Computed values

Task: estimate the r2SCAN+rVV10 result for ScInTe3 (space group Cmc21).
Answer: shear modulus 14 GPa and Young's modulus (Y) 36 GPa